Simulation summary

Q: What does HSE06 give for a VWMoRu(110) slab (space group F-43m, cubic) (6.5 Å thick film) (remark: doubtful: it includes the strain energy of another functional's geometry)?
A: The γ_surf is 3.1 J/m^2.